With r2SCAN + spin-orbit coupling, we obtain for conduction electrons in trigonal cadmium oxide (CdO) in #156 (remark: The undoped crystal's own electrons and holes change the coefficient by 10 μV/K or more up to 10¹⁸ per cm³ at 300 K, up to 10¹⁸ at 600 K and up to 10¹⁹ at 900 K, and the second set's often at heavier doping and lower temperature too. Those values hang on the gap, and on giving electrons and holes the same relaxation time. r2SCAN usually makes a gap too narrow. HSE06 gives these bands a gap of 1.04 eV) a maximum PF/τ at 900 K of 5.4 ×10¹⁰ W/(m K² s).
Calculations on rhombohedral La-Ta-Co compound LaTa2Co9 in #166 with r2SCAN + spin-orbit coupling yield a MCA constant of 0.89 MJ/m³ and a magneto-crystalline anisotropy energy E_MCA of 0.10 meV per magnetic atom.
With r2SCAN + spin-orbit coupling, we obtain for FeCo2 in Cmcm an orbital moment μ_L of Fe for spins parallel to the c axis of 0.054 μ_B and a local orbital moment on Fe for spin quantisation along the a axis of 0.054 μ_B.
Calculations on Cu3VSe4 in P-43m with GW (G₀W₀@r2SCAN) yield a computed minimum direct band gap of 1.87 eV, a computed band-gap energy (incl. SOC) of 1.62 eV and a computed lowest direct energy gap with spin–orbit effects of 1.87 eV.
Calculations on trigonal potassium iridium silver hydride (K2IrAgH6) in #164 with r2SCAN yield an abs(C_Q) for Ir of 196 MHz and a highest NQR transition frequency for Ir of 97.8 MHz.
Calculations on hexagonal Y-Fe-Rh compound Y2Fe3Rh in #194 with r2SCAN + spin-orbit coupling yield a MCA constant of -0.33 MJ/m³ and a magneto-crystalline anisotropy energy E_MCA of -0.070 meV per magnetic atom.
Calculations on FeRuAl2 in I4/mmm with r2SCAN yield a DOS(E_F) of 0.65 per eV per atom.
With r2SCAN+rVV10 with HSE06 band edges, we obtain for P4/nmm TaMoN(001) on R3m GeTe(11-20) (remark: this method failed a lab check: a barrier's change between two metals on one substrate) an n-type Schottky barrier of 0.24 eV and a p-type Schottky barrier of 0.36 eV.
Calculations on orthorhombic calcium manganese boride (CaMnB4) in #65 with r2SCAN + spin-orbit coupling yield a MCA constant of 0.032 MJ/m³ and a magneto-crystalline anisotropy energy E_MCA of 0.012 meV per magnetic atom.
Calculations on orthorhombic Ni-Ir-Cu compound Ni2IrCu in #65 with r2SCAN yield an abs(C_Q) for Ir of 47.8 MHz and a highest NQR transition frequency for Ir of 25.0 MHz.
Calculations on Eu3Rh4Al12 in P63/mmc with r2SCAN+U yield a Weiss temperature of 119 K.
Calculations on monoclinic Ce4N2S3 in #12 with r2SCAN yield a principal component of the electric field gradient at the nitrogen site of -1.46 ×10²¹ V/m², an EFG asymmetry parameter η at the N site of 0.31, an abs(C_Q) for N of 0.724 MHz and a highest NQR transition frequency for N of 0.599 MHz.